Computed values

DFT (LDA) gives Ni3CuCo6Ru6 (Fmm2) (remark: doubtful: it includes the strain energy of another functional's geometry) a ΔH_f of 0.2 eV per atom.

DFT (r2SCAN) predicts that AlAu5NiRu (Pmm2) (same cell size and shape as RuNiCu5Al) has a mean density of states in a window of roughly ±0.2 eV centred on E_F of 0.588 states/eV per atom.

DFT-PBEsol gives ZnCoBa2O2S2 (P3m1) (+3.6% (0001) biaxial strain) (remark: doubtful) a conduction-band effective mass of 7.53 m_e.

hybrid DFT (HSE06) gives LaIn2NaP2 (P-3m1) a calculated band gap E_g of 0.0 eV.

DFT (r2SCAN) gives Mn2PbF6 (P-31m) a largest on-site spin moment of 4.608 μB.

rVV10 gives C4Br4S3 (P-1) (same cell size and shape as C4Cl4S3) (remark: without LO-TO splitting) a top zone-centre optical mode of 1369 cm^-1.

DFT-PBEsol gives ordered Mg0.375Hg0.125Zn0.5Se (P3m1) (-2% (0001) biaxial strain) an E_strain of 6.365 meV atom⁻¹ and a mean in-plane stress σ_∥ (positive = tensile) of -2.043 GPa.

AM05 gives Zn3Cu4 (Immm) (under 2.5 GPa pressure) a mean density of states in a window of roughly ±0.2 eV centred on E_F of 0.260 states/eV per atom.